Simulation summary

compound, symmetry, case, theory, remark, result
LaZnSi, P63/mmc, "neutral La vacancy, 24-atom cell, from the pure elements", hybrid DFT (HSE06), doubtful: it includes the strain energy of another functional's geometry, ΔEf 4.28 eV
AsP, P3m1, "sheet, 4 layers", v2-sregTM, doubtful: the smearing may have much effect on the result, electron affinity (EA) 5.33 eV
rhombohedral MgCN2, #166, "W substituting for Mg, 1/13 substitution", LC-ωPBE, -, M_tot per cell 2 μ_B; largest atomic spin magnetic moment 1.709 μ_B
trigonal Mo2Ru3Co2, #156, -, DFT (PBEsol), -, a-axis length 2.686 Å; lattice parameter c 29.49 Å